First-principles data

Calculations on TiTaB₄ (I4̄m2, No. 119) with r2SCAN meta-GGA yield a permittivity at 633 nm (ε1) of -7.5 and a permittivity at 633 nm (ε2) of 12.